HSE06 run on TaTi2SiC4 (space group P3m1), -2.4% uniaxial strain along [0001] finished: cell volume per atom = 12.5 A^3/atom